Calculated properties

wurtzite zinc oxide (space group No. 186) by AM05 -> computed smallest direct gap 0.737 eV [measured: band gap 3.3 eV (hexagonal)]